Crystal & Symmetry & System & Method & Remark & Principal ²⁷Al hyperfine coupling of smallest magnitude [MHz] & Intermediate-magnitude principal value of the ²⁷Al hyperfine tensor [MHz] & Aluminum-27 A-tensor principal value with the largest magnitude [MHz] \\
\hline
wurtzite AlN & P63mc & S on N's site next to Sc on Al's site, charge 0, spin 1/2, about Cs symmetry, nucleus: Al with 4 N at 1.84 to 1.91 Å, 3.1 Å from the atom with the most spin, mean of 2 alike & HSE06 & the isotropic part lacks core polarization & -2.20 & -2.30 & 4.01 \\